transition-state theory on ωB97M-V//r2SCAN+rVV10 gives the reaction [C4H10O3P]* + Ru(chd)(CO)3 → [C4H10O3P]Ru(chd)(CO)2* + CO (Ru(chd)(CO)3 = tricarbonyl(1,3-cyclohexadiene)ruthenium) at a full inhibitor layer of butylphosphonic acid (bound by BuPO3H2 + OH* → PC4H10O3* + H2O; 0.7 per nm²) on SiOCH, modeled as methylated amorphous SiO$_2$ with 2.8 Si-CH$_3$ and 1.4 OH per nm² (supercell area 1.45 nm², p$_{gas}$ = 10 Pa) (remark: not checked against measurements; an unconfirmed saddle; one patch of a glass that a learned potential made; the slab may have a lower form; with estimated vibrations) a log10 of the site-normalized net reaction rate in s⁻¹ at 150 °C, with competing channels neglected of -23.9, a log10 of the site-normalized net reaction rate in s⁻¹ at 250 °C, with competing channels neglected of -19.8 and a log10 of the site-normalized net reaction rate in s⁻¹ at 350 °C, with competing channels neglected of -17.1.

rev-vdW-DF2 predicts that the reaction Co(acac)3* → Co(CH3C(O)CHC(CH2)O)(acac)2* + H* on Si-terminated CoSi2(111) (acac: acetylacetonate) has a C-H bond length in the transition state (breaking bond) of 1.49 Å, a modulus of the imaginary harmonic frequency of the transition structure on a rigid slab of 1218 cm⁻¹, a net charge on the adsorbate at the saddle point (Bader partitioning) of -1.35 e and a ZPE correction to E$_a$,fwd of -0.15 eV.

HSE06 at r2SCAN's lattice predicts that the vacancy-H pair (Vac$_{\mathrm{Hf}}$–H$_{\mathrm{i}}$) in HfO$_2$ (hafnium(IV) oxide) (Pca2$_1$) (charge state -3, C1 symmetry) has a H-O bond distance at the defect site of 0.964 Å and a H···A distance (A = nearest acceptor faced by the defect H, here O) of 2.321 Å.

RPBE//rev-vdW-DF2 predicts that the reaction CH2C(C)CH* → CH2CC* + CH* on Al-terminated RuAl(100) precovered with 1.9 tmm per nm² (1.07 nm² cell, tmm: trimethylenemethane) (remark: the barrier may be far too high, as the path may not begin at the reactant's lowest pose) has an activation energy (E$_a$) relative to the adsorbed reactant state of 1.55 eV, an activation barrier for the back reaction starting from separately adsorbed products of 1.32 eV and a transition-state destabilisation relative to the clean surface, both energies referenced to the gas (positive = less stable) of 0.46 eV.

r²SCAN gives the Y-vacancy pair (Y$_{\mathrm{Al}}$–Vac$_{\mathrm{Al}}$) in AlN (aluminium nitride) (M$_{tot}$ = 2 μ_B at q = +1, M$_{tot}$ = 3 μ_B at q = 0, metastable state at q = 0) (remark: the same atoms are lower as another defect; a lower electronic state was found; from an extrapolated curve; such barriers missed their lab check, and real ones can be far lower) an E$_b$,p (classical, CC diagram, q = 0 before capture) of 0.58 eV.

r2SCAN-D4//PBE0-D3(BJ) gives gaseous Mo(OMe)4 (remark: a ground state's spin is unsure) a singlet–triplet splitting, E$_T$ − E$_S$ of -2.9 kJ/mol.

r²SCAN predicts that antipolar orthorhombic (Pbca) HfO2 with Sr on 3.12% of the cation sites and compensating vacancies on 1.56% of the O sites (clamped to the polar phase's (001) plane at -3% biaxial strain, in its own lowest orientation, one quasi-random Hf31SrO63 cell) (remark: not checked against measurements) has a min(a$_{pc}$, b$_{pc}$, c$_{pc}$) of 4.884 Å, an intermediate-length cell edge in the pseudocubic setting of 5.101 Å and a longest pseudocubic axis of 5.296 Å.

LAK on r2SCAN geometries predicts that an O atom (of a hydroxyl; neighbours Zn at 1.96 Å (which has 5 O), In at 2.12 Å (4 O); H at 0.967 Å; 0.97 Å from the defect) at interstitial H (charge -1; as a hydroxyl; nearest metals Zn at 2.4 Å, Ga at 2.5 Å, In at 2.5 Å, In at 2.8 Å and Ga at 3.2 Å) in amorphous InGaZnO4 of low density (5.53 g/cm³) (remark: such values missed their lab check; a learned potential made the glass; metals trap two of the electrons, and in HSE06 such forms are almost never as stable as charge +1; includes a lasting rearrangement of the glass) has a ¹⁷O NMR quadrupolar coupling parameter C_Q of -6.62 MHz and an asymmetry parameter η of the electric field gradient tensor of 0.64.

harmonic transition-state theory on r2SCAN+rVV10//rev-vdW-DF2 gives the reaction AlH(CH$_3$)$_2$F* + TiF$_3$* → Ti(CH$_3$)F$_3$* + AlH(CH$_3$)F* on the Al-terminated Al$_3$Ti(110) surface (remark: the same calculation in rev-vdW-DF2 missed its lab check on barriers) a log10 of the reverse reaction rate per site in s⁻¹ at unit coverages and 300 °C of 4.0.

ωB97M-V//ωB97X-D3(BJ) gives gaseous GeMe3Et (name: ethyltrimethylgermane) a C 2p character of the orbital vacated on vertical ionization of 64 %, a Ge 4p character of the orbital vacated on vertical ionization of 17 %, a H 1s character of the orbital vacated on vertical ionization of 15 % and an rms radius of the orbital vacated by ionization without geometry relaxation of 2.0 Å.

r2SCAN+rVV10//rev-vdW-DF2 gives the reaction CH2NH* → CH2N* + H* on Al/Ir-terminated IrAl(110) (remark: not checked against measurements) a reaction energy with each species adsorbed separately of -0.40 eV.

DLPNO-CCSD(T)/CBS//B3LYP-D4 plus ωB97M-V/SMD solvation predicts that Si–Ge hydrolysis (cluster: SiH$_3$-GeH$_3$, model for: SiGe, reagent and solvent: water) (+3 explicit H2O, pure H2O, associative, not the lowest path found) (remark: this method missed its lab check; rough, as a constrained structure stands in for a saddle; ωB97M-V's barriers for Ge and SiGe are far above those from measured etch rates) has a maximum Gibbs energy rise from the reactants or any minimum to a later transition state at 25 °C of 130.9 kJ/mol.

ωB97M-V//ωB97X-D3(BJ) predicts that dissociative ionization of gas-phase AsI$_3$ by electron impact to give AsI$_2$⁺ + I + 2e⁻ (remark: not checked against measurements) has an E$_{th}$ (thermochemical, 0 K) of 9.88 eV.

rev-vdW-DF2 gives the reaction Ru(chd)(CO)3* → Ru(cyclo[CH2CHCHCHCHCH])(CO)3* + H* on Ru(0001) precovered with 5.0 O per nm² (1.59 nm² cell, chd: 1,3-cyclohexadiene) (remark: the barrier may be too high, as the path starts above the reactants' lowest state) a C-H bond length in the transition state (breaking bond) of 1.41 Å, a modulus of the imaginary harmonic frequency of the transition structure on a rigid slab of 548 cm⁻¹, a net charge on the adsorbate at the saddle point (Bader partitioning) of -0.68 e and a ZPE correction to E$_a$,fwd of -0.18 eV.

B2GP-PLYP-D3(BJ)//ωB97X-D3(BJ) gives the gas-phase reaction e + WH$_2$F → WH$_2$⁺ + F + 2e with rearrangement of the fragment ion (remark: not checked against measurements) an E$_{th}$ (thermochemical, 0 K) of 14.12 eV.

r2SCAN+rVV10 gives CH2 adsorbed on Ir(111), with a quarter layer of O in fcc hollows (2×2) (coverage 0.98 per nm², intact) (remark: partly dissociated, with a bond stretched by over 18%; at best metastable, as a reacted form is lower in r2SCAN+rVV10) a net QTAIM charge of the adsorbate of -0.22 e, a ΔΦ of -0.37 eV and an unsigned net spin moment of the adsorbate by Hirshfeld population analysis of 0.00 Bohr magnetons.

LAK on r2SCAN geometries gives an In atom (bonded to 6 O; 2.57 Å from the defect) at interstitial H (charge +1; as a hydroxyl; nearest metals In at 2.5 Å, In at 2.6 Å, In at 2.8 Å, In at 2.9 Å and In at 2.9 Å) in amorphous In-Ga-Zn-O (In:Ga:Zn = 10:1:1) (remark: such values missed their lab check, which had only other elements; a learned potential made the glass; the structure isn't a minimum in HSE06; includes a lasting rearrangement of the glass) a nuclear quadrupole interaction constant C_Q(¹¹⁵In) of 156 MHz.

r²SCAN predicts that a Ga atom (bonded to 4 O at 1.82 to 1.88 Å) in amorphous In-Ga-Zn-O (In:Ga:Zn = 2:1:2) (defect-free quenched configuration #4) (remark: such values missed their lab check; a learned potential made the glass; the sign means little, as η is near 1) has a ⁷¹Ga quadrupole coupling C_Q (eQV_zz/h) of -12.4 MHz and an asymmetry parameter η of the electric field gradient tensor of 0.95.

r2SCAN-D4/SMD//B3LYP-D4 predicts that the aqueous cleavage of the Si-Br bond of Si(SiH3)3-Br (a cluster model of silicon after a halogen's etch) by water (helped by HF) (3 further explicit waters, etchant at 1 mol/L, an alternative to the lowest path found, direct path with no adduct) (remark: this method missed its lab check) has a maximum Gibbs energy rise from the reactants or any minimum to a later transition state at 25 °C of 48.8 kJ/mol.

RPBE gives the Σ55 (756)[11-2] symmetric tilt grain boundary in bcc Ta (remark: not checked against measurements) a work of separation of the interface of 3.75 J/m².

scalar-relativistic LDA gives a free pair of neutral scandium and mercury atoms (lowest electronic state found, classical scattering, repulsive part of the potential, vs. center-of-mass energy) (remark: not checked against measurements) a transport cross section at 100 eV of 4.57 Å², a transport cross section at 300 eV of 2.84 Å², a transport cross section at 1000 eV of 1.57 Å² and a transport cross section at 3000 eV of 0.836 Å².

PBEsol predicts that the step along [010] on the (100) surface of Rh (Fm-3m) (unreconstructed, one layer high, from the vicinal (701) surface with terraces 13.2 Å wide) has a drop in ledge energy per repeat length on geometry optimization of 94 meV, a number of missing neighbors within 3.20 Å per step period, in excess of those of the terraces of 2, a translational period parallel to the ledge of 3.77 Å and a step height h of 1.89 Å.

r2SCAN+rVV10 predicts that zb-GaN with 6.25% of the cations replaced by Be and 2.08% of the N sites left vacant for charge compensation (no applied stress, one SQS realization with cell contents Ga$_{45}$Be$_3$N$_{47}$) (remark: not checked against measurements) has an a-axis lattice constant of 4.470 Å.

scalar-relativistic LDA gives a free pair of neutral phosphorus and tin atoms (lowest potential curve found, separated-atom asymptote set to zero) (remark: not checked against measurements) an energy relative to the separated atoms at R = 0.6 Å of 809.5 eV, an energy relative to the separated atoms at R = 0.7 Å of 491.9 eV, an energy relative to the separated atoms at R = 0.8 Å of 295.5 eV, an energy relative to the separated atoms at R = 0.9 Å of 181.1 eV, an energy relative to the separated atoms at R = 1 Å of 114.5 eV and an energy relative to the separated atoms at R = 1.1 Å of 74.21 eV.